Computed values

In-Ga-O in the amorphous phase (In:Ga at. ratio 1:1), Ga atom (bonded to 4 O; 3.24 Å from the defect) at interstitial H (charge +1; as a hydroxyl; nearest metals Ga at 2.5 Å, In at 2.6 Å, In at 2.9 Å, Ga at 3.1 Å and Ga at 3.2 Å) | r2SCAN (remark: not checked against measurements; a learned potential made the glass; without the cell's charged background, about 0.2 eV higher per unit of positive charge; with the core hole its sign may differ) | ΔEB(Ga 1s, initial state) with respect to the pristine-film Ga average -0.16 eV | initial-state chemical shift of the Ga 1s XPS binding energy from the same atom's defect-free value -0.01 eV
amorphous In-Ga-Zn oxide (In:Ga:Zn = 2:3:1), Ga atom (bonded to 5 O and 1 H; to 5 O without the defect; 2.10 Å from the defect) at an O vacancy with one H 3.9 Å away (charge -1; as H on metal; the missing O was bonded to 1 In, 2 Ga and 1 Zn; the metals nearest to the vacant site are Zn at 1.5 Å, Ga at 1.8 Å, Ga at 2.1 Å, Zn at 2.6 Å and In at 3.6 Å) | r2SCAN (remark: not checked against measurements; a learned potential made the glass; metals trap two of the electrons, and in HSE06 such forms are almost never as stable as charge +1; without the cell's charged background, about 0.2 eV higher per unit of positive charge; with the core hole its sign may differ) | ΔEB(Ga 1s, initial state) with respect to the pristine-film Ga average 0.16 eV | initial-state chemical shift of the Ga 1s XPS binding energy from the same atom's defect-free value 0.34 eV